With DFT (r2SCAN), we obtain for Ge3Nb2Zr3 (space group Cmcm) a theoretical density of 7.53 g/cc, a ΔE vs. competing phases of 22 meV per atom, an E_coh per atom of 6.00 eV/atom and a total density of states (TDOS) at EF of 0.43 per eV per atom. Calculations on BaCaSi (space group Pnma) with hybrid DFT (HSE06) yield a theoretical Eg (direct) of 0.66 eV.